Computed values

When a Si atom (in C2H10N3Si; bonded to H and 2 N, and to N of the surface) of the adsorbed product of the step N-SiH(NMe2)2* + N2H4 → N-SiH(NMe2)(NHNH2)* + HNMe2 (earlier: SiH(NMe2)3 binds at N-H and loses NMe2 as HNMe2) on β-Si3N4(0001) with 6.0 NH2 and 6.0 NH per nm² (coverage 0.67 per nm²) is calculated with PBEsol ΔSCF on r²SCAN+rVV10 geometries (remark: its lab check passed, but had no case like this; the product may have lower forms), the Si 2p3/2 core-level binding energy (CLBE, from the surface's pre-adsorption vacuum level, aligned to one measured peak) is 105.03 eV and the XPS chemical shift of Si 2p3/2 from the substrate component is 0.48 eV.